Simulation summary

Q: What does r2SCAN+rVV10 give for cubic AgSc₅Se₈ (F-43m) (T = 600 K)?
A: The lattice contribution to the thermal conductivity is 1.2 W/(m K), the lattice thermal conductivity without isotope scattering is 1.2 W/(m K), the lattice thermal conductivity at a grain size of 100 nm is 0.93 W/(m K), the lattice thermal diffusivity is 0.74 mm²/s, the volumetric heat capacity at constant volume is 1.63 MJ/(m³ K) and the anharmonic linewidth/frequency (heat-capacity-weighted, %) is 4.4.

Q: What does r2SCAN give for orthorhombic Sr₂ScAlO₅ (Cmc2₁) (T = 600 K)?
A: The a-axis lattice thermal conductivity is 4.6 W/(m K), the lattice thermal conductivity κl in the b direction is 1.8 W/(m K) and the lattice thermal conductivity along [001] is 1.8 W/(m K).